Calculated properties

| Crystal | Space group | System | Functional | Electronic density of states near the Fermi level (within about 0.2 eV) [states/eV per atom] | Mean carrier speed at the Fermi energy [10⁵ m/s] |
|---|---|---|---|---|---|
| tetragonal Ti$_3$Ga | I4/mmm | biaxially strained by +3% in the (001) plane, cell otherwise fixed | LDA | 1.044 | 2.283 |